formula  space group  system  theory  remark  result
Zn2SiO4 with an amorphous structure  -  reaction Si-O + H2 → Si-H + H-O of one molecule with one Si-O bond, attack at Si with 4 O nearest neighbors, breaking a typical 1.6 Å bond to O, which has 1 Si and 2 Zn neighbors and bond angles of 96° and 149° with that bond  r2SCAN+rVV10  barely checked against measurements; a learned potential made the glass; other bonds change too; probably about 0.2 eV too low, to judge by coupled cluster on molecules; the search is unsure in glasses with a metal; reducing the cations instead may be far more favourable; the attacked bond doesn't fully break  transition-state energy (relative to the free gas and the empty glass) 1.76 eV; activation barrier (from the molecule's lowest state beside the bond) 1.67 eV
ordered Hf0.5Zr0.5O2  Pc, monoclinic  H_i-Ga_Hf associate, polar orthorhombic phase, Hf and Zr in alternate (001) planes, charge -1, spin 1/2, about C1 symmetry, nucleus: O with 1 H at 1.02 Å, 2 Zr at 2.17 to 2.29 Å and 1 Hf at 2.19 Å, 2.91 Å from the atom with the most spin  r2SCAN on HSE06 geometries  this charge is never the stable one; in a test radical the isotropic part was over 25% off the all-electron value  isotropic ¹⁷O hyperfine coupling a -75.7 MHz; axial ¹⁷O hyperfine coupling b (A∥ = a + 2b) -14.0 MHz
aqueous conversion of [TiO(C9H7NO)(H2O)4]²⁺ (distorted octahedral, singlet, ligand bound by 1 phenolic O, protonated at ring N) to [TiO(C9H7NO)(H2O)3]²⁺ (trigonal bipyramidal, singlet, ligand bound by 1 phenolic O, protonated at ring N)  -  balanced by liquid water; ligand, in any protonation state: 8-hydroxyquinolinate  r2SCAN-D4/SMD//B3LYP-D4 with no outer waters  not checked against measurements  standard Gibbs energy change at 25 °C 6.1 kJ/mol
amorphous In-Zn oxide (In:Zn = 5:1)  -  O atom (bonded to 2 In and 2 Zn; 2.86 Å from the defect) at an O vacancy holding one H (charge +1; as H on metal; the missing O was bonded to 1 In and 2 Zn; nearest metals Zn at 1.8 Å, Zn at 1.9 Å, In at 2.0 Å, In at 3.2 Å and In at 3.7 Å)  DFT (r2SCAN)  not checked against measurements; a learned potential made the glass; without the cell's charged background, about 0.2 eV higher per unit of positive charge; with the core hole its sign may differ  initial-state O 1s binding-energy shift (relative to its element's mean in the defect-free film) -0.11 eV; initial-state O 1s binding-energy shift (relative to the same atom without the defect) 0.16 eV